compound; symmetry; theory; bulk modulus B0 [GPa]
Ti2HgBr4; C2/m; PBEsol; 15
ordered TiPdIn0.5Ga0.5; P-6m2; PBEsol; 147
CdPtH6; R-3; PBEsol; 32
ScRu3B2; P6/mmm; PBEsol; 252